{"compound": "LaIn3Cu4O8", "space_group": "R-3m", "method": "vdW-DF", "remark": "doubtful: it includes the strain energy of another functional's geometry", "formation energy referenced to the R-3m phases of LaCuO2 and InCuO2 [meV atom⁻¹]": 47.31}